Computed values

gaseous AuMe3(PEt3) by PBE0-D3(BJ) => closest Au-C separation between the central atom and its ligands 2.064 Å, maximum centre–ligand Au–C bond distance 2.107 Å, distance from the central Au to the ligand P atom 2.337 Å, q(Au) of the central atom, IAO 0.91 e, Bader charge of the central Au atom 0.32 e
gaseous AuMe3(py), py: pyridine by PBE0-D3(BJ) => closest Au-C separation between the central atom and its ligands 2.022 Å, maximum centre–ligand Au–C bond distance 2.102 Å, distance from the central Au to the ligand N atom 2.153 Å, q(Au) of the central atom, IAO 0.98 e, Bader charge of the central Au atom 0.51 e